{"compound": "a-InGaZnO4 at a low density of 5.53 g/cm³", "system": "Ga atom (with a share of the trapped electrons; neighbours O at 1.89, 1.89 and 1.91 Å; nearest metal In at 2.73 Å; 1.66 Å from the defect) at an O vacancy (charge 0; the missing O was bonded to 2 In and 1 Ga; nearest metals In at 1.5 Å, Ga at 1.7 Å, In at 2.5 Å, Zn at 3.2 Å and In at 3.5 Å)", "method": "DFT-r2SCAN", "remark": "such values missed their lab check; a learned potential made the glass", "⁷¹Ga quadrupolar coupling constant C_Q [MHz]": 20.8, "asymmetry parameter η of the electric field gradient tensor": 0.48}
{"compound": "amorphous In-Ga-Zn oxide (In:Ga:Zn = 4:2:3)", "system": "Ga atom (bonded to 5 O; 3.78 Å from the defect) at an O vacancy (charge 0; the missing O was bonded to 2 In and 1 Ga; nearest metals Ga at 1.6 Å, In at 1.8 Å, In at 1.9 Å, In at 3.1 Å and Ga at 3.3 Å)", "method": "DFT-r2SCAN", "remark": "such values missed their lab check; a learned potential made the glass", "⁷¹Ga quadrupolar coupling constant C_Q [MHz]": -21.1, "asymmetry parameter η of the electric field gradient tensor": 0.70}
{"compound": "a-In–Ga–Zn–O with cation ratio In:Ga:Zn = 5:1:3", "system": "Ga atom (bonded to 4 O; 2.61 Å from the defect) at an O vacancy holding two H (charge 0; as two H on metals; the missing O was bonded to 3 In and 1 Ga; nearest metals Ga at 1.9 Å, In at 2.3 Å, In at 2.3 Å, In at 2.4 Å and In at 3.5 Å)", "method": "HSE06 on r²SCAN geometries", "remark": "such values missed their lab check; a learned potential made the glass", "⁷¹Ga quadrupolar coupling constant C_Q [MHz]": 15.8}
{"compound": "a-In–Ga–Zn–O with cation ratio In:Ga:Zn = 1:1:2", "system": "Ga atom (bonded to 4 O; 3.97 Å from the defect) at an O vacancy (charge 0; the missing O was bonded to 2 Ga and 1 Zn; nearest metals Ga at 1.5 Å, Ga at 1.8 Å, Ga at 3.2 Å, Zn at 3.3 Å and Zn at 3.4 Å)", "method": "LAK on r²SCAN geometries", "remark": "such values missed their lab check; a learned potential made the glass; includes a lasting rearrangement of the glass", "⁷¹Ga quadrupolar coupling constant C_Q [MHz]": -25.3}
{"compound": "a-In–Ga–Zn–O with cation ratio In:Ga:Zn = 1:2:1", "system": "Ga atom (neighbours O at 1.83, 1.85 and 1.89 Å; H at 1.61 Å; nearest metal Ga at 2.98 Å; 1.61 Å from the defect) at an O vacancy holding one H (charge +1; as H on metal; the missing O was bonded to 1 In, 2 Ga and 1 Zn; nearest metals Ga at 1.8 Å, In at 2.0 Å, Ga at 2.5 Å, Zn at 2.6 Å and Ga at 3.7 Å)", "method": "LAK on r²SCAN geometries", "remark": "such values missed their lab check; a learned potential made the glass", "⁷¹Ga quadrupolar coupling constant C_Q [MHz]": 16.6, "asymmetry parameter η of the electric field gradient tensor": 0.15}
{"compound": "glassy Ga2O3", "system": "Ga atom (bonded to 4 O; 3.43 Å from the defect) at interstitial H (charge +1; as a hydroxyl; nearest metals Ga at 2.5 Å, Ga at 2.6 Å, Ga at 2.9 Å, Ga at 3.0 Å and Ga at 3.3 Å)", "method": "HSE06 on r²SCAN geometries", "remark": "such values missed their lab check; a learned potential made the glass", "⁷¹Ga quadrupolar coupling constant C_Q [MHz]": -13.0}
{"compound": "a-In–Ga–Zn–O with cation ratio In:Ga:Zn = 2:1:2", "system": "Ga atom (bonded to 5 O at 1.86 to 2.09 Å), pristine, quenched model 1", "method": "r²SCAN with semicore states", "remark": "such values missed their lab check; a learned potential made the glass", "⁷¹Ga quadrupolar coupling constant C_Q [MHz]": 28.4}
{"compound": "a-In–Ga–Zn–O with cation ratio In:Ga:Zn = 2:1:1", "system": "Ga atom (bonded to 4 O at 1.82 to 1.94 Å), pristine, quenched model 5", "method": "DFT-r2SCAN", "remark": "such values missed their lab check; a learned potential made the glass", "⁷¹Ga quadrupolar coupling constant C_Q [MHz]": -21.2, "asymmetry parameter η of the electric field gradient tensor": 0.49}
{"compound": "a-In–Ga–Zn–O with cation ratio In:Ga:Zn = 1:4:1", "system": "Ga atom (bonded to 4 O; 1.72 Å from the defect) at an O vacancy (charge +2; the missing O was bonded to 1 In and 2 Ga; nearest metals Ga at 1.7 Å, Ga at 2.1 Å, In at 2.8 Å, Zn at 3.0 Å and Ga at 3.4 Å)", "method": "LAK on r²SCAN geometries", "remark": "such values missed their lab check; a learned potential made the glass", "⁷¹Ga quadrupolar coupling constant C_Q [MHz]": -15.5}
{"compound": "amorphous In-Ga oxide (In:Ga = 1:1)", "system": "Ga atom (bonded to 4 O at 1.82 to 1.86 Å), defect-free, quenched sample 3", "method": "HSE06 on r²SCAN geometries", "remark": "such values missed their lab check; a learned potential made the glass", "⁷¹Ga quadrupolar coupling constant C_Q [MHz]": 14.2}
{"compound": "a-In-Ga-O (cation ratio In:Ga = 2:1)", "system": "Ga atom (bonded to 4 O at 1.83 to 1.86 Å), pristine, quenched model 1", "method": "r²SCAN with semicore states", "remark": "such values missed their lab check; a learned potential made the glass", "⁷¹Ga quadrupolar coupling constant C_Q [MHz]": 28.2}
{"compound": "a-In–Ga–Zn–O with cation ratio In:Ga:Zn = 1:3:6", "system": "Ga atom (bonded to 4 O; 2.64 Å from the defect) at interstitial H (charge -1; as H on metal; nearest metals Ga at 1.7 Å, Zn at 1.8 Å, Ga at 2.2 Å, Ga at 2.6 Å and In at 3.5 Å)", "method": "LAK on r²SCAN geometries", "remark": "such values missed their lab check; a learned potential made the glass; usually not the lowest form at this charge", "⁷¹Ga quadrupolar coupling constant C_Q [MHz]": 16.2}
{"compound": "a-In–Ga–Zn–O with cation ratio In:Ga:Zn = 2:2:1", "system": "Ga atom (bonded to 5 O at 1.87 to 2.08 Å), pristine, quenched model 5", "method": "r²SCAN with semicore states", "remark": "such values missed their lab check; a learned potential made the glass", "⁷¹Ga quadrupolar coupling constant C_Q [MHz]": -28.2}
{"compound": "a-In-Ga-O (cation ratio In:Ga = 1:5)", "system": "Ga atom (bonded to 5 O; 3.88 Å from the defect) at an O vacancy (charge +2; the missing O was bonded to 3 Ga; nearest metals Ga at 2.0 Å, Ga at 2.1 Å, Ga at 2.5 Å, In at 3.0 Å and Ga at 3.3 Å)", "method": "HSE06 on r²SCAN geometries", "remark": "such values missed their lab check; a learned potential made the glass", "⁷¹Ga quadrupolar coupling constant C_Q [MHz]": -15.2}
{"compound": "a-In–Ga–Zn–O with cation ratio In:Ga:Zn = 1:3:2", "system": "Ga atom (bonded to 4 O; 3.21 Å from the defect) at interstitial H (charge +1; as a hydroxyl; nearest metals Ga at 2.4 Å, Zn at 2.5 Å, Ga at 2.9 Å, In at 3.0 Å and In at 3.0 Å)", "method": "DFT-r2SCAN", "remark": "such values missed their lab check; a learned potential made the glass", "⁷¹Ga quadrupolar coupling constant C_Q [MHz]": 9.7, "asymmetry parameter η of the electric field gradient tensor": 0.34}
{"compound": "a-Ga-Zn-O (cation ratio Ga:Zn = 2:1)", "system": "Ga atom (bonded to 5 O at 1.87 to 2.07 Å), pristine, quenched model 1", "method": "LAK on r²SCAN geometries", "remark": "such values missed their lab check; a learned potential made the glass", "⁷¹Ga quadrupolar coupling constant C_Q [MHz]": -9.4}
{"compound": "a-In-Ga-O (cation ratio In:Ga = 3:1)", "system": "Ga atom (neighbours O at 1.86, 1.89 and 1.89 Å; H at 1.53 Å; nearest metal In at 3.00 Å; 1.53 Å from the defect) at an O vacancy holding two H (charge 0; as two H on metals; the missing O was bonded to 1 In and 2 Ga; nearest metals Ga at 1.8 Å, In at 2.2 Å, Ga at 2.5 Å, Ga at 2.9 Å and Ga at 3.5 Å)", "method": "LAK on r²SCAN geometries", "remark": "such values missed their lab check; a learned potential made the glass", "⁷¹Ga quadrupolar coupling constant C_Q [MHz]": -33.4, "asymmetry parameter η of the electric field gradient tensor": 0.24}
{"compound": "amorphous In-Ga oxide (In:Ga = 1:2)", "system": "Ga atom (bonded to 5 O at 1.83 to 2.12 Å), defect-free, quenched sample 1", "method": "DFT-r2SCAN", "remark": "such values missed their lab check; a learned potential made the glass", "⁷¹Ga quadrupolar coupling constant C_Q [MHz]": -11.8, "asymmetry parameter η of the electric field gradient tensor": 0.64}
{"compound": "a-Ga-Zn-O (cation ratio Ga:Zn = 5:1)", "system": "Ga atom (bonded to 5 O; 3.88 Å from the defect) at an O vacancy holding one H (charge -1; as H on metal; the missing O was bonded to 2 Ga and 1 Zn; nearest metals Ga at 1.2 Å, Ga at 1.8 Å, Zn at 2.5 Å, Ga at 3.3 Å and Ga at 3.3 Å)", "method": "HSE06 on r²SCAN geometries", "remark": "such values missed their lab check; a learned potential made the glass; metals trap two of the electrons, and in HSE06 such forms are almost never as stable as charge +1", "⁷¹Ga quadrupolar coupling constant C_Q [MHz]": 9.1}
{"compound": "a-In–Ga–Zn–O with cation ratio In:Ga:Zn = 1:1:4", "system": "Ga atom (bonded to 5 O at 1.87 to 2.09 Å), pristine, quenched model 1", "method": "DFT-r2SCAN", "remark": "such values missed their lab check; a learned potential made the glass", "⁷¹Ga quadrupolar coupling constant C_Q [MHz]": 21.6, "asymmetry parameter η of the electric field gradient tensor": 0.68}
{"compound": "a-In–Ga–Zn–O with cation ratio In:Ga:Zn = 2:1:3", "system": "Ga atom (bonded to 5 O at 1.88 to 2.01 Å), pristine, quenched model 1", "method": "DFT-r2SCAN", "remark": "such values missed their lab check; a learned potential made the glass", "⁷¹Ga quadrupolar coupling constant C_Q [MHz]": 22.0, "asymmetry parameter η of the electric field gradient tensor": 0.17}
{"compound": "a-In–Ga–Zn–O with cation ratio In:Ga:Zn = 3:2:1", "system": "Ga atom (bonded to 5 O; 3.95 Å from the defect) at an O vacancy holding one H (charge -1; as H on metal; the missing O was bonded to 2 In and 1 Zn; nearest metals In at 2.0 Å, Zn at 2.3 Å, In at 2.5 Å, Ga at 2.8 Å and Ga at 3.4 Å)", "method": "LAK on r²SCAN geometries", "remark": "such values missed their lab check; a learned potential made the glass; it may ionize in a larger cell; metals trap two of the electrons, and in HSE06 such forms are almost never as stable as charge +1", "⁷¹Ga quadrupolar coupling constant C_Q [MHz]": 14.8}
{"compound": "a-In–Ga–Zn–O with cation ratio In:Ga:Zn = 3:1:2", "system": "Ga atom (bonded to 5 O; 2.67 Å from the defect) at interstitial H (charge +1; as a hydroxyl; nearest metals In at 2.5 Å, Zn at 2.5 Å, Zn at 2.5 Å, Ga at 2.7 Å and Ga at 3.0 Å)", "method": "HSE06 on r²SCAN geometries", "remark": "such values missed their lab check; a learned potential made the glass", "⁷¹Ga quadrupolar coupling constant C_Q [MHz]": 24.5}
{"compound": "a-Ga-Zn-O (cation ratio Ga:Zn = 1:1)", "system": "Ga atom (bonded to 4 O; 3.09 Å from the defect) at an O vacancy holding one H (charge -1; as H on metal; the missing O was bonded to 2 Ga and 2 Zn; nearest metals Ga at 1.3 Å, Zn at 1.8 Å, Zn at 2.1 Å, Zn at 3.2 Å and Zn at 3.4 Å)", "method": "DFT-r2SCAN", "remark": "such values missed their lab check; a learned potential made the glass; metals trap two of the electrons, and in HSE06 such forms are almost never as stable as charge +1", "⁷¹Ga quadrupolar coupling constant C_Q [MHz]": -13.8, "asymmetry parameter η of the electric field gradient tensor": 0.41}